Calculated properties

crystal  case  method  remark  result
gas-phase dissociative electron attachment e⁻ + GeMe3(OtBu) → GeMe2(OtBu) + CH3⁻  -  B2GP-PLYP-D3(BJ)//ωB97X-D3(BJ)  not checked against measurements  thermochemical threshold at 0 K 3.38 eV
beta-Si₃N₄  O interstitial, in its lowest form at each charge  HSE06  a doubtful state; not checked against measurements  ε(0/-2) − E_VBM at ΔV/V = -1.5% (hydrostatic) 2.465 eV; ε(0/-2) − E_VBM at ΔV/V = +1.5% (hydrostatic) 2.435 eV; ε(0/-2) − E_VBM at -2% biaxial (001) strain 2.504 eV; thermodynamic transition level (0/-2) relative to the valence band maximum, uniaxial stress along [100] giving -1% strain, energetically preferred orientation 2.430 eV; thermodynamic transition level (0/-2) relative to the valence band maximum, uniaxial stress along [100] giving +1% strain, energetically preferred orientation 2.419 eV